rhombohedral Mg2SnGeO6 (R3) (at a pressure of 8 GPa) was studied in revPBE+D3(BJ), where its calculated energy band gap equals 3.35 eV.